Calculations on ZrTiN2O [Cc] with GGA-PBE (remark: without LO-TO splitting) yield an ω_max(Γ) of 796 cm-1.